Calculated properties

With rev-vdW-DF2, we obtain for the band of the antisymmetric C-H stretch of CH3 bonded to Si (6 modes per cell) at the reacting site before the step O-SiMe3* + Si2Cl6 → O-Si(SiCl3)Cl2* + SiMe3Cl (earlier: SiMe3(NMe2) binds at O-H and loses NMe2 as HNMe2; SiCl3 = trichlorosilyl) on alpha-cristobalite SiO<sub>2</sub> (101) surface carrying 4.9 × 10¹⁴ single silanols/cm² (1.6 nm² supercell) (remark: not checked against measurements) an integrated IR absorption intensity per cell, polarised along the surface normal of 14 km/mol.